{"compound": "interface between a-Sc₂Si₂O₇ and monolayer MoS₂", "method": "r2SCAN with hybrid band edges", "remark": "a learned potential made the glass; this method failed its lab check", "electron barrier height [eV]": 2.617, "hole barrier height [eV]": 2.756}